DFT results

r2SCAN+U gives β-TeO$_3$ a ρ of 6.32 g/cm³. Measurements on it find a density of 5.07 g/cm³.